{"formula": "germane (GeH4)", "sg": "C222_1", "xc": "r2SCAN+D4", "magnetic moment [Bohr magnetons per atom]": 0.00}
{"formula": "Bi1 Ca1 Pd1", "sg": "Pnma", "xc": "DFT-PBE", "magnetic moment [Bohr magnetons per atom]": 0.00}